Simulation summary

harmonic transition-state theory on r²SCAN+rVV10//rev-vdW-DF2 predicts that the CHCHO* fragmentation step giving HCO* + CH* on an Rh(100) slab (remark: the same calculation in rev-vdW-DF2 missed its lab check on barriers) has a log10 of the forward rate constant in s⁻¹ (200 °C) of 1.6, a log10 of the forward rate constant in s⁻¹ (300 °C) of 3.7, a log10 of the forward rate constant in s⁻¹ (400 °C) of 5.2 and a log10 of the backward rate constant in s⁻¹ (300 °C, per site at unit coverages) of -3.9.
r²SCAN+rVV10 gives the band of the bend of CH bonded to two C (the 6th highest in wavenumber of 8 such; one mode per cell) at the reacting site after the step O-H* + SiPh(OMe)3 → O-SiPh(OMe)2* + MeOH on α-cristobalite SiO2(101) with a single-silanol density of 4.9 nm⁻² (slab model with a cell area of 1.6 nm²) (remark: not checked against measurements; the product may have lower forms) an infrared intensity (per cell, field normal to the surface) of 0.4 km/mol.
r2SCAN predicts that a Zn atom (neighbours O at 1.92, 1.95, 2.02 and 2.17 Å; nearest metal Ga at 2.75 Å; 2.46 Å from the defect) at interstitial H (charge +1; as a hydroxyl; nearest metals Zn at 2.5 Å, Zn at 2.5 Å, In at 2.7 Å, In at 2.7 Å and In at 2.7 Å) in a-In–Ga–Zn–O with cation ratio In:Ga:Zn = 1:1:2 (remark: such values missed their lab check; a learned potential made the glass; includes a lasting rearrangement of the glass) has a quadrupole coupling C_Q of ⁶⁷Zn of 34.3 MHz and a field-gradient asymmetry η of 0.53.
HISS gives O vacancy with added F near the amorphous Hf0.5Zr0.5O2/amorphous SiO2 interface (a-Hf0.5Zr0.5O2 side of interface 1, d = 0.3 Å) (remark: one site in one model; a metastable level in HSE06; the same calculation in HSE06 missed its lab check) a transition level above valence band of amorphous Hf0.5Zr0.5O2 (+1/0) of 5.28 eV.
LAK on r²SCAN geometries predicts that an O atom (bonded to 3 In and 1 Ga; 3.11 Å from the defect) at interstitial H (charge -1; as a hydroxyl; nearest metals In at 2.4 Å, In at 2.5 Å, In at 2.5 Å, In at 2.6 Å and Ga at 3.0 Å) in amorphous InGaO_x (In/Ga = 2/1) (remark: such values missed their lab check; a learned potential made the glass; metals trap two of the electrons, and in HSE06 such forms are almost never as stable as charge +1; includes a lasting rearrangement of the glass) has a quadrupole coupling C_Q of ¹⁷O of 3.97 MHz.
HSE06-D3(BJ)//r²SCAN+rVV10 predicts that the etch step (*Ge)Si(OH)3 + H2O(g) → *GeH + Si(OH)4(g) (H2O breaking the last Si-Ge back bond) on Ge(111) with a monolayer of H (one on each outermost Ge atom) (lateral cell size: 1.25 nm²) (remark: not checked against measurements) has an adsorption energy before reaction (negative if bound) of -0.47 eV, a reaction energy (from the separated reactants to the separated products) of -0.49 eV, a reaction energy (from the separated reactants to the adsorbed products, before desorption) of -0.75 eV and a desorption energy of the gaseous product of 0.25 eV.
r²SCAN+rVV10 predicts that a Zr atom (in C4H13N2OZr; bonded to O and 2 N, and to 2 O of the surface) of the adsorbed product of the step O-Zr(NMe2)3* + H2O → O-Zr(NMe2)2(OH)* + HNMe2 (earlier: Zr(NMe2)4 binds at O-H and loses NMe2 as HNMe2) on (-111)-oriented monoclinic HfO2 after surface hydroxylation (2.3 × 10¹⁴ terminal and 2.3 × 10¹⁴ bridging OH groups/cm²) (coverage 0.76 × 10¹⁴ cm⁻²) (remark: the product may have lower forms) has a bond length Zr-O of 1.96 Å, a shortest bond length Zr-N of 2.18 Å, a longest bond length Zr-N of 2.21 Å, a shortest bond length Zr-O (to the surface) of 1.94 Å, a longest bond length Zr-O (to the surface) of 2.18 Å and a height above the adsorbate-free surface's top heavy atom of 0.9 Å.
r²SCAN+rVV10 predicts that the Mo(110)/wz-Al0.67Sc0.33N(0001)/Mo(110) heterostructure under short-circuit conditions (8 cation planes thick, ordered alloy with zigzag chains of the rarer cation, bcc Mo strained to fit the film, abrupt single-domain model, with 1/3 H added for each outermost cation at its top interface, polarized toward the top interface) (remark: not checked against measurements) has an out-of-plane electric field in the film (negative if it opposes the polarization) of 1.7 MV/cm.
LAK on r²SCAN geometries gives an O atom (bonded to 3 In; 3.56 Å from the defect) at an O vacancy holding one H (charge -1; as H on metal; the missing O was bonded to 2 In and 2 Zn; nearest metals In at 1.7 Å, In at 2.0 Å, Zn at 2.3 Å, Zn at 2.9 Å and Ga at 3.6 Å) in amorphous In-Ga-Zn oxide (In:Ga:Zn = 5:1:3) (remark: such values missed their lab check; a learned potential made the glass; it may ionize in a larger cell; metals trap two of the electrons, and in HSE06 such forms are almost never as stable as charge +1) a quadrupole coupling C_Q of ¹⁷O of 3.97 MHz.
r²SCAN+rVV10 predicts that the band of the symmetric C-H stretch of CH3 bonded to Si (3 modes per cell) at the reacting site after the step SiMe3(NMe2) → SiMe3* + NMe2* on bare InAs(110) surface (slab model with a cell area of 1.6 nm²) (remark: the product may have lower forms) has a harmonic wavenumber (intensity-weighted mean) of 2987 cm-1, an anharmonic wavenumber (Morse estimate) of 2857 cm-1 and a harmonic wavenumber with D in place of H of 2144 cm-1.
PBEsol ΔSCF on r²SCAN+rVV10 geometries predicts that a surface Al atom (bonded to 3 O, and to S of the adsorbate; 0.2 Å below the adsorbate-free surface's top heavy atom) beside intact adsorbed EtSH on bare a-Al2O3 (coverage 0.90 × 10¹⁴ cm⁻²) (remark: its lab check passed, but had no case like this; one small patch, and a learned potential made the glass; at best metastable, as a reacted form is lower) has a core-level Al 2p3/2 binding-energy shift (relative to the substrate's own line) of -0.61 eV.
HSE06 at r²SCAN's lattice predicts that the B_Si–P_Si complex in beta-SiC (3C polytype, charge 0, Cs symmetry, local vibrational mode: the highest of 4, mostly of atoms other than the defect's P and B, in a phonon gap) (remark: its lab check passed, but had no case like this) has a harmonic wavenumber of 728 cm-1.